Calculated properties

Crystal; Space group; Method; Long-wavelength refractive index; Electronic dielectric constant; Optical constant n at 589 nm; Zero-frequency electronic birefringence Δn(0); Birefringence Δn at 589 nm; Direct-transition absorption onset at α = 1 × 10⁴ cm⁻¹ [eV]
BiPbFr; Imm2; r2SCAN+rVV10 shifted to the HSE06 gap; 3.75; 14.1; 4.68; 0.316; 1.723; 1.20